With optB88-vdW, we obtain for the (11-20) surface plane of trigonal AgIn in P3m1, trigonal (6.5 Å thick layer) a calculated band gap of 0.00 eV. With DFT (r2SCAN), we obtain for the (100) surface plane of monoclinic Zr5CN4 in C2/m, monoclinic (18.7 Å thick layer) a density of states within about 0.2 eV of the Fermi level of 0.298 states/eV per atom.